First-principles data

1. N_O point defect close to the interface of amorphous HfO₂ on amorphous In₂O₃, depth in a-In₂O₃ = 0.6 Å, relative to interface 1: HISS (remark: one site in one model; one charge is only metastable; the glass itself may hold the carrier; includes a wider rearrangement of the stack; the same calculation in HSE06 missed its lab check) Et − Ev (+2/+1), a-In₂O₃ 3.06 eV